Formula & System & Method & Shortest adsorbate–surface N–Ru distance [Å] \\
\hline
N2H4 on O-precovered Ru(0001) (quarter monolayer, hcp hollows, 2×2 periodicity) & molecular adsorption, coverage 0.99 nm⁻² & vdW-DF2 & 2.29 \\
NH3/RuAl(110), clean surface & molecular adsorption, coverage 1.00 nm⁻² & RPBE & 2.28 \\